| Compound | Symmetry | Functional | Result |
|---|---|---|---|
| Ti<sub>2</sub>GeN(10-11) surface | #194 | DFT (r2SCAN) | surface energy γ 1.71 J m⁻² |
| NaFeO<sub>3</sub> | #12 | hybrid DFT (HSE06) | calculated energy gap 2.66 eV |
| Si<sub>17</sub>As<sub>12</sub> | #216 | hybrid DFT (HSE06) | cell volume per atom 26.4 A^3/atom |
| NiSi2Sb | R-3m | r2SCAN+rVV10 | calculated energy gap 0.00 eV |
| SiBI<sub>7</sub>(10-11) surface | #146 | DFT (r2SCAN) | surface energy γ 0.03 J m⁻² |
| CuMgCdInSe<sub>4</sub>(110) surface | #7 | r2SCAN+rVV10 | surface energy γ 0.49 J m⁻² |
| inverse perovskite rubidium auride oxide | - | DFT (r2SCAN) | total magnetic moment per atom 0.00 μ_B/atom |
| pyrochlore calcium pyroantimonate | - | DFT (r2SCAN) | theoretical density 5.22 g/cm^3; formation energy ΔE<sub>cp</sub> relative to the most competing phases 26 meV/atom; atomisation energy per atom 4.95 eV atom⁻¹ |